formula & case & method & remark & E_B (bound if positive) relative to 2 separate interstitial F atoms at 4.0 Å in a-HfO2, for E_F = E_VBM(a-InGa3Zn2O8) [eV] \\
\hline
an O vacancy with added 2 F near the interface of amorphous HfO2 on amorphous InGa3Zn2O8 & 0.1 Å into the amorphous HfO2 from interface 2 & r²SCAN & one site in one model; the defect moves or rebonds away from this site; a lower structure may be missing; includes a wider rearrangement of the stack; not checked against measurements & 0.52 \\